Computed values

* AgGaSnO4 in I-4, on the lattice of AgScSnO4: r2SCAN meta-GGA average nearest-neighbour interatomic distance 1.964 angstrom, average distance from the Ga site to its 4 nearest neighbors 1.862 angstrom
* SnZrSe4 in I-4, No. 82, at the lattice parameters of SnGeSe4: r2SCAN meta-GGA average nearest-neighbour interatomic distance 2.537 angstrom, average distance from the Zr site to its 4 nearest neighbors 2.543 angstrom
* Cs4TlI4Cl in I4, +1.6% uniaxial strain along [100], other dimensions held: HSE06 hybrid DFT average nearest-neighbour interatomic distance 3.477 angstrom, shortest Tl–X distance (X in the first shell) 2.997 angstrom, maximum distance from Tl to its first-shell neighbors 2.997 angstrom
* Ga2AlBN4 in P-42m, No. 111, shear strain of +0.75% between the [100] and [001] directions: r2SCAN meta-GGA average nearest-neighbour interatomic distance 1.746 angstrom, shortest B–X distance (X in the first shell) 1.642 angstrom, maximum distance from B to its first-shell neighbors 1.650 angstrom